r²SCAN-D4//ωB97X-D3(BJ) run on dissociative electron attachment to gas-phase SiH(NH2)3 yielding H⁻ and Si(NH2)3 (remark: not checked against measurements) finished: thermochemical threshold at 0 K = 3.14 eV
ωB97M-V//ωB97X-D3(BJ) run on gas-phase dissociative electron attachment e⁻ + Si(OMe)3(OEt) → Si(OMe)2(OEt) + OCH3⁻ (remark: not checked against measurements) finished: thermochemical threshold at 0 K = 3.90 eV
ωB97M-V//ωB97X-D3(BJ) run on gas-phase ion-pair formation e⁻ + Hdmap → CH3CH(CH2)OH⁺ (rearranged) + NMe2⁻ + e⁻, parent molecule: 1-dimethylamino-2-propanol (remark: not checked against measurements) finished: thermochemical threshold at 0 K = 8.62 eV
B2GP-PLYP-D3(BJ)//ωB97X-D3(BJ) run on gas-phase electron-impact dissociative ionization ClCN + e⁻ → Cl⁺ + CN + 2e⁻, parent molecule: cyanogen chloride (remark: this method's mean absolute error is over its lab check's limit) finished: thermochemical threshold at 0 K = 17.37 eV
r²SCAN-D4//ωB97X-D3(BJ) run on the gas-phase ion-pair formation e⁻ + IrF2(NH2) → IrF2⁻ + NH2⁺ + e⁻ (remark: not checked against measurements) finished: thermochemical threshold at 0 K = 11.22 eV
ωB97M-V//ωB97X-D3(BJ) run on gas-phase dissociative ionization e⁻ + ZnMe2(thf) → ZnMe2 + THF⁺ + 2 e⁻, thf: tetrahydrofuran (remark: not checked against measurements) finished: thermochemical threshold at 0 K = 9.50 eV
CCSD(T)//ωB97X-D3(BJ) run on dissociative attachment of a free electron to YH3 (gas phase, products YH2⁻ and H) (remark: not checked against measurements; spin-contaminated) finished: thermochemical threshold at 0 K = 2.04 eV
r²SCAN-D4//ωB97X-D3(BJ) run on gas-phase dissociative ionization e⁻ + AlMe3(PMe3) → AlMe2(PMe3) + CH3⁺ + 2 e⁻ (remark: not checked against measurements) finished: thermochemical threshold at 0 K = 13.39 eV